r²SCAN gives FrPdH (Cmcm) a formation energy per atom of -0.27 eV atom⁻¹.
mBEEF gives tetragonal InCu2Pt (No. 119) a formation energy per atom of -0.25 eV atom⁻¹.
r2SCAN+rVV10 gives tetragonal Ag2GeMoN4 (No. 82) a formation energy per atom of 0.06 eV atom⁻¹.
AM05 predicts that tetragonal Zn2Pt3V (No. 123) has a formation energy per atom of -0.57 eV atom⁻¹.
TM predicts that Y2Pt3RhAl2 (P3m1) (remark: doubtful: it includes the strain energy of another functional's geometry) has a formation energy per atom of -1.00 eV atom⁻¹.
HSE06 predicts that monoclinic WNi3B4 (No. 8) has a formation energy per atom of -0.17 eV atom⁻¹.
HSE06+D3(BJ) predicts that monoclinic NbHfSe4 (No. 10) has a formation energy per atom of -1.18 eV atom⁻¹.
LDA predicts that tetragonal Al2Cu2IrPtTi2 (No. 115) (remark: doubtful: it includes the strain energy of another functional's geometry) has a formation energy per atom of -0.73 eV atom⁻¹.